Computed values

crystal & symmetry & case & method & E$_{form}$ [eV] \\
\hline
SrAg6As2 & P4/mmm & neutral As vacancy, 36-atom cell, from the pure elements & SevenNet-0 (machine-learned potential) & 0.76 \\